Computed values

RPBE//rev-vdW-DF2 gives adsorbed CHCHCCHCH on the silicon-terminated (210) surface of HfSi (indexed with b < c < a) (remark: the same calculation in rev-vdW-DF2 missed its lab check) a formation energy relative to CH4(g) and H2(g) of 6.96 eV.
r²SCAN predicts that substitutional S in bcc W (remark: the same calculation in PBEsol missed its lab check) has a lowest eigenvalue of the elastic dipole tensor (positive for lattice expansion) of -2.3 eV, an intermediate principal elastic dipole component (sign convention: positive = expansive) of -1.8 eV and a highest principal component of the elastic dipole tensor, P_max (positive for expansion of the host) of -1.8 eV.